Calculated properties

compound	case	method	remark	result
amorphous phase of SnO2	one H2O molecule	transition-state theory on rev-vdW-DF2 on r2SCAN+rVV10 geometries	not checked against measurements; a learned potential made the glass; may hold only below about 10^3 Pa; for the intact gas, which may also react with the glass; may be too low, as a cell with no path isn't counted; uncertain by an order of magnitude or more; a real film may be far more permeable; in some cells the barrier is only a lower bound for its path	log10 permeability, mol m⁻¹ s⁻¹ Pa⁻¹, dilute gas, 25 °C, one-cell median -59.9
amorphous phase of InGaZnO4	one Ne atom	transition-state theory on PBE0-D3(BJ) on r2SCAN+rVV10 geometries	not checked against measurements; a learned potential made the glass; uncertain by an order of magnitude or more; a real film may be far more permeable; in some cells a lower path may be missing, or the top is approximate, as no saddle converged	log10 P (P in mol m⁻¹ s⁻¹ Pa⁻¹, dilute gas, 25 °C, median of 5 cells) -57.7; log10 P (P in mol m⁻¹ s⁻¹ Pa⁻¹, dilute gas, 200 °C, median of 5 cells) -41.6; log10 P (P in mol m⁻¹ s⁻¹ Pa⁻¹, dilute gas, 400 °C, median of 5 cells) -33.4
amorphous Nb2O5	one N2 molecule, at one cell's bottleneck, in a ring of 6 Nb and 6 O atoms, centred 1.72 Å from the nearest atom of the undisturbed glass, closest contact N to O 2.41 Å	transition-state theory on r2SCAN+rVV10	not checked against measurements; a learned potential made the glass; uncertain by an order of magnitude or more; a real film may be far more permeable	decadic logarithm of the gas permeability coefficient in mol·m⁻¹·s⁻¹·Pa⁻¹ for that cell at infinite dilution and 25 °C -46.9; decadic logarithm of the gas permeability coefficient in mol·m⁻¹·s⁻¹·Pa⁻¹ for that cell at infinite dilution and 200 °C -35.3; decadic logarithm of the gas permeability coefficient in mol·m⁻¹·s⁻¹·Pa⁻¹ for that cell at infinite dilution and 400 °C -29.3
amorphous phase of Zr2Al2O7	one Ar atom	transition-state theory on rev-vdW-DF2 on r2SCAN+rVV10 geometries	not checked against measurements; a learned potential made the glass; uncertain by an order of magnitude or more; a real film may be far more permeable; in some cells a lower path may be missing, or one of the path's saddles is unconfirmed, so the barrier may be too low	log10 P (P in mol m⁻¹ s⁻¹ Pa⁻¹, dilute gas, 25 °C, median of 5 cells) -109.5; log10 P (P in mol m⁻¹ s⁻¹ Pa⁻¹, dilute gas, 200 °C, median of 5 cells) -74.4; log10 P (P in mol m⁻¹ s⁻¹ Pa⁻¹, dilute gas, 400 °C, median of 5 cells) -56.6
amorphous TiSi2O6	one N2 molecule	transition-state theory on rev-vdW-DF2 on r2SCAN+rVV10 geometries	not checked against measurements; a learned potential made the glass; uncertain by an order of magnitude or more; a real film may be far more permeable	log10 P (P in mol m⁻¹ s⁻¹ Pa⁻¹, dilute gas, 25 °C, median of 5 cells) -36.5; log10 P (P in mol m⁻¹ s⁻¹ Pa⁻¹, dilute gas, 200 °C, median of 5 cells) -28.6; log10 P (P in mol m⁻¹ s⁻¹ Pa⁻¹, dilute gas, 400 °C, median of 5 cells) -24.6; log10 P (P in mol m⁻¹ s⁻¹ Pa⁻¹, dilute gas, 900 °C, median of 5 cells) -20.4
amorphous phase of CaMgSi2O6	one H2O molecule, at one cell's bottleneck, in a ring of 3 Mg, 2 Si and 5 O atoms, centred 1.52 Å from the nearest atom of the undisturbed glass, closest contact H to O 1.54 Å	transition-state theory on r2SCAN+rVV10	not checked against measurements; a learned potential made the glass; bonds of the glass change; for the intact gas, which may also react with the glass; one of the path's saddles is unconfirmed, so the barrier may be too low; a lower path may be missing; uncertain by an order of magnitude or more; a real film may be far more permeable	decadic logarithm of the gas permeability coefficient in mol·m⁻¹·s⁻¹·Pa⁻¹ for that cell at infinite dilution and 200 °C -20.2; decadic logarithm of the gas permeability coefficient in mol·m⁻¹·s⁻¹·Pa⁻¹ for that cell at infinite dilution and 400 °C -19.0; decadic logarithm of the gas permeability coefficient in mol·m⁻¹·s⁻¹·Pa⁻¹ for that cell at infinite dilution and 900 °C -17.7
amorphous phase of Sc2O3	one Ne atom, in the limiting constriction of one cell, whose centre lies 2.14 Å from the nearest atom of the undistorted network, shortest contact 2.31 Å for Ne···Sc	transition-state theory on r2SCAN+rVV10	not checked against measurements; a learned potential made the glass; bonds of the glass change; the gas only turns or shifts at the saddle; uncertain by an order of magnitude or more; a real film may be far more permeable	decadic logarithm of the gas permeability coefficient in mol·m⁻¹·s⁻¹·Pa⁻¹ for that cell at infinite dilution and 25 °C -58.1; decadic logarithm of the gas permeability coefficient in mol·m⁻¹·s⁻¹·Pa⁻¹ for that cell at infinite dilution and 200 °C -41.8; decadic logarithm of the gas permeability coefficient in mol·m⁻¹·s⁻¹·Pa⁻¹ for that cell at infinite dilution and 400 °C -33.5
amorphous phase of La2Si2O7	one H2 molecule	transition-state theory on PBE0-D3(BJ) on r2SCAN+rVV10 geometries	not checked against measurements; a learned potential made the glass; uncertain by an order of magnitude or more; a real film may be far more permeable; in some cells a lower path may be missing, or the barrier is only a lower bound for its path, or a structure isn't fully relaxed, or the top is approximate, as no saddle converged	log10 P (P in mol m⁻¹ s⁻¹ Pa⁻¹, dilute gas, 25 °C, median of 5 cells) -30.1; log10 P (P in mol m⁻¹ s⁻¹ Pa⁻¹, dilute gas, 200 °C, median of 5 cells) -24.0; log10 P (P in mol m⁻¹ s⁻¹ Pa⁻¹, dilute gas, 400 °C, median of 5 cells) -20.9; log10 P (P in mol m⁻¹ s⁻¹ Pa⁻¹, dilute gas, 900 °C, median of 5 cells) -17.8